Computed values

According to HSE06, Er on the Cd site (Er_Cd) in zinc-blende CdTe (F-43m, #216) (with the pure elements as reservoirs) (remark: the guest's 4f shell is frozen; not checked against measurements) has a formation energy for EF in the middle of the band gap of -1.69 eV, an energetically most favorable charge state, Fermi level halfway between VBM and CBM of 1 e and an energy of formation for net charge +1 with the electron chemical potential at the VBM of -2.48 eV.

At the HSE06 level, Li on the La site (Li_La) in A-La₂O₃ (with the pure elements as reservoirs) (remark: a hybrid suits this metal reservoir poorly; not checked against measurements) shows a formation energy for EF in the middle of the band gap of 5.07 eV, an energetically most favorable charge state, Fermi level halfway between VBM and CBM of -2 e, an energy of formation for net charge 0 with the electron chemical potential at the VBM of 7.33 eV and an energy of formation for net charge -2 with the electron chemical potential at the VBM of 10.30 eV.

At the rev-vdW-DF2 with HSE06 band edges level, Ga on In's site in InAl3P4 (P-43m) (an ordered alloy, with the pure elements as reservoirs) (remark: not checked against measurements) shows a formation energy for EF in the middle of the band gap of -0.53 eV and an energetically most favorable charge state, Fermi level halfway between VBM and CBM of 0.00 e.

According to r2SCAN with HSE06 band edges, Sr on the Ta site (Sr_Ta) in LiNbO3-type LiTaO₃ (with the pure elements as reservoirs) (remark: not converged with the cell's size; not checked against measurements) has a formation energy for EF in the middle of the band gap of 5.91 eV and an energetically most favorable charge state, Fermi level halfway between VBM and CBM of -3 e.

According to r2SCAN with HSE06 band edges, interstitial Mn (Mnᵢ) in cuprite (Cu₂O) (with the pure elements as reservoirs) (remark: a lower state may be missing; the guest may have taken a host atom's site; not checked against measurements) has a formation energy for EF in the middle of the band gap of 0.97 eV and an energetically most favorable charge state, Fermi level halfway between VBM and CBM of 1 e.

According to r2SCAN+rVV10 with HSE06 band edges, Li on Ga's site in zinc-blende GaSb (F-43m) (with the pure elements as reservoirs) (remark: an unsure finite-size correction; not checked against measurements) has a formation energy for EF in the middle of the band gap of 0.37 eV and an energetically most favorable charge state, Fermi level halfway between VBM and CBM of -2 e.

At the r2SCAN+rVV10 with HSE06 band edges level, Cu on the Ga site (Cu_Ga) in tetragonal GaAlSb₂ (P-4m2, #115) (an ordered alloy, with the pure elements as reservoirs) (remark: not checked against measurements) shows a formation energy for EF in the middle of the band gap of 1.51 eV and an energetically most favorable charge state, Fermi level halfway between VBM and CBM of -2 e.

At the rev-vdW-DF2 with HSE06 band edges level, Cd on the Al site (Cd_Al) in cubic InAl₃As₄ (P-43m, #215) (an ordered alloy, with the pure elements as reservoirs) (remark: not checked against measurements) shows a formation energy for EF in the middle of the band gap of 1.12 eV and an energetically most favorable charge state, Fermi level halfway between VBM and CBM of -1 e.

At the HSE06 level, Br on the P site (Br_P) in cubic Ga₃AlP₄ (P-43m, #215) (an ordered alloy, with the pure elements as reservoirs) (remark: not checked against measurements) shows a formation energy for EF in the middle of the band gap of 1.57 eV, an energetically most favorable charge state, Fermi level halfway between VBM and CBM of 2 e, an energy of formation for net charge +2 with the electron chemical potential at the VBM of -0.71 eV, an energy of formation for net charge +1 with the electron chemical potential at the VBM of 0.97 eV and an energy of formation for net charge 0 with the electron chemical potential at the VBM of 2.89 eV.

At the HSE06 level, Ta on the Bi site (Ta_Bi) in rhombohedral Bi₂Te₃ (R-3m, #166) (with the pure elements as reservoirs) (remark: a hybrid suits this metal reservoir poorly; not checked against measurements) shows a formation energy for EF in the middle of the band gap of 0.29 eV, an energetically most favorable charge state, Fermi level halfway between VBM and CBM of 2 e, an energy of formation for net charge +2 with the electron chemical potential at the VBM of -0.58 eV, an energy of formation for net charge +1 with the electron chemical potential at the VBM of -0.03 eV and an energy of formation for net charge 0 with the electron chemical potential at the VBM of 0.71 eV.

At the r2SCAN with HSE06 band edges level, H on the Sb site (H_Sb) in cubic Al₈SbAs₇ (F-43m, #216) (an ordered alloy, with the pure elements as reservoirs) (remark: not checked against measurements) shows a formation energy for EF in the middle of the band gap of 2.67 eV and an energetically most favorable charge state, Fermi level halfway between VBM and CBM of 0.00 e.

According to r2SCAN+rVV10 with HSE06 band edges, Te on the S site (Te_S) in greenockite (CdS) (with the pure elements as reservoirs) (remark: not checked against measurements) has a formation energy for EF in the middle of the band gap of 0.79 eV and an energetically most favorable charge state, Fermi level halfway between VBM and CBM of 0.00 e.

According to r2SCAN with HSE06 band edges, Br on the O site (Br_O) in wurtzite BeO (P6₃mc, #186) (with the pure elements as reservoirs) (remark: not converged with the cell's size; not checked against measurements) has a formation energy for EF in the middle of the band gap of 8.82 eV and an energetically most favorable charge state, Fermi level halfway between VBM and CBM of 1 e.

According to r2SCAN with HSE06 band edges, Re on the Ti site (Re_Ti) in rhombohedral Pb₂ZrTiO₆ (R3m, #160) (with the pure elements as reservoirs) (remark: not checked against measurements) has a formation energy for EF in the middle of the band gap of 5.15 eV and an energetically most favorable charge state, Fermi level halfway between VBM and CBM of 2 e.

According to r2SCAN with HSE06 band edges, Co on the Sr site (Co_Sr) in cubic SrTiO₃ (Pm-3m, #221) (with the pure elements as reservoirs) (remark: not checked against measurements) has a formation energy for EF in the middle of the band gap of 6.15 eV and an energetically most favorable charge state, Fermi level halfway between VBM and CBM of 0.00 e.

According to r2SCAN+rVV10 with HSE06 band edges, interstitial Ag in ZnTe (F-43m) (with the pure elements as reservoirs) (remark: a lower state may be missing; not checked against measurements) has a formation energy for EF in the middle of the band gap of 1.47 eV and an energetically most favorable charge state, Fermi level halfway between VBM and CBM of 1 e.

According to rev-vdW-DF2 with HSE06 band edges, Mn on the Bi site (Mn_Bi) in alpha-Bi₂Se₃ (with the pure elements as reservoirs) (remark: not checked against measurements) has a formation energy for EF in the middle of the band gap of 0.33 eV and an energetically most favorable charge state, Fermi level halfway between VBM and CBM of -1 e.

According to rev-vdW-DF2 with HSE06 band edges, interstitial Li (Liᵢ) in 2H-MoTe₂ (P6₃/mmc, #194) (with the pure elements as reservoirs) (remark: a lower state may be missing; not checked against measurements) has a formation energy for EF in the middle of the band gap of -0.58 eV and an energetically most favorable charge state, Fermi level halfway between VBM and CBM of 1 e.

According to rev-vdW-DF2 with HSE06 band edges, interstitial Pd (Pdᵢ) in cubic MgZn₃Se₄ (P-43m, #215) (an ordered alloy, with the pure elements as reservoirs) (remark: a lower state may be missing; not checked against measurements) has a formation energy for EF in the middle of the band gap of 1.33 eV and an energetically most favorable charge state, Fermi level halfway between VBM and CBM of 0.00 e.

According to rev-vdW-DF2 with HSE06 band edges, Ir on the Zn site (Ir_Zn) in zinc-blende ZnSe (with the pure elements as reservoirs) (remark: not checked against measurements) has a formation energy for EF in the middle of the band gap of 3.78 eV and an energetically most favorable charge state, Fermi level halfway between VBM and CBM of 0.00 e.

According to HSE06, I on the Te site (I_Te) in rhombohedral Bi₃SbTe₆ (R-3m, #166) (an ordered alloy, on the 3a site with 6 Bi neighbours at a mean 3.26 Å, with the pure elements as reservoirs) (remark: not checked against measurements) has a formation energy for EF in the middle of the band gap of -0.08 eV, an energetically most favorable charge state, Fermi level halfway between VBM and CBM of 1 e and an energy of formation for net charge +1 with the electron chemical potential at the VBM of -0.44 eV.

According to HSE06, Cr on the Al site (Cr_Al) in cubic Ga₇AlAs₈ (F-43m, #216) (an ordered alloy, with the pure elements as reservoirs) (remark: a hybrid suits this metal reservoir poorly; not checked against measurements) has a formation energy for EF in the middle of the band gap of 1.81 eV, an energetically most favorable charge state, Fermi level halfway between VBM and CBM of -1 e, an energy of formation for net charge +1 with the electron chemical potential at the VBM of 1.75 eV, an energy of formation for net charge 0 with the electron chemical potential at the VBM of 1.89 eV and an energy of formation for net charge -1 with the electron chemical potential at the VBM of 2.55 eV.

At the rev-vdW-DF2 with HSE06 band edges level, interstitial K (Kᵢ) in cubic In₃AlAs₄ (P-43m, #215) (an ordered alloy, with the pure elements as reservoirs) (remark: a lower state may be missing; not checked against measurements) shows a formation energy for EF in the middle of the band gap of 0.95 eV and an energetically most favorable charge state, Fermi level halfway between VBM and CBM of 1 e.

At the rev-vdW-DF2 with HSE06 band edges level, interstitial K (Kᵢ) in alpha-AlF₃ (with the pure elements as reservoirs) (remark: a lower state may be missing; not checked against measurements) shows a formation energy for EF in the middle of the band gap of -0.75 eV and an energetically most favorable charge state, Fermi level halfway between VBM and CBM of 1 e.